Task: estimate the SevenNet-l3i5 (machine-learned potential) result for the Sr-Mg compound SrMg5 (space group P6/mmm, No. 191).
Answer: frequency of the lowest Γ-point optical mode (negative values denote imaginary frequencies) 67.47 cm^-1

Q: What does r2SCAN give for the Fe-Rh-Zn-Cd compound FeRh4ZnCd2 (space group P4/mmm, No. 123) (remark: not the ground state)?
A: The frequency of the lowest Γ-point optical mode (negative values denote imaginary frequencies) is 55.01 cm^-1.

Task: estimate the Tersoff (force field) result for Ge7Si (space group P-4m2) (+2% uniaxial strain along [100]).
Answer: frequency of the lowest Γ-point optical mode (negative values denote imaginary frequencies) 98.71 cm^-1

Q: What does SevenNet-0 (machine-learned potential) give for TiCoPtAl (space group Pmma)?
A: The frequency of the lowest Γ-point optical mode (negative values denote imaginary frequencies) is 71.48 cm^-1.

Task: estimate the r2SCAN result for GdOH (space group R-3m).
Answer: frequency of the lowest Γ-point optical mode (negative values denote imaginary frequencies) 97.70 cm^-1

Q: What does BEEF-vdW give for Li2Cd2PSb (space group R3m, No. 160)?
A: The frequency of the lowest Γ-point optical mode (negative values denote imaginary frequencies) is 45.85 cm^-1.

Q: What does MACE-MPA-0 (machine-learned potential) give for Ni6NAsBi2 (space group Fm-3m)?
A: The frequency of the lowest Γ-point optical mode (negative values denote imaginary frequencies) is 24.20 cm^-1.

Q: What does r2SCAN give for the Y-Rh-Ga-Pb compound YRh2GaPb (space group P4/nmm, No. 129)?
A: The frequency of the lowest Γ-point optical mode (negative values denote imaginary frequencies) is 37.29 cm^-1.

Task: estimate the SevenNet-l3i5 (machine-learned potential) result for PuCl3 (space group P63/mmc).
Answer: frequency of the lowest Γ-point optical mode (negative values denote imaginary frequencies) 26.89 cm^-1

Q: What does optPBE-vdW give for Ga2AsBi (space group I-42d)?
A: The frequency of the lowest Γ-point optical mode (negative values denote imaginary frequencies) is 40.35 cm^-1.

Task: estimate the PBEsol result for Tl2PdO2 (space group Immm).
Answer: frequency of the lowest Γ-point optical mode (negative values denote imaginary frequencies) -47.09 cm^-1

Q: What does PET-OMat-S (machine-learned potential) give for InGa2NAs2 (space group P3m1, No. 156)?
A: The frequency of the lowest Γ-point optical mode (negative values denote imaginary frequencies) is 29.37 cm^-1.